{"compound": "Bi4O8PbSr", "space_group": "No. 8", "system": "on the lattice of BaSrBi4O8", "method": "LDA", "average electron effective mass [m_0]": 0.48}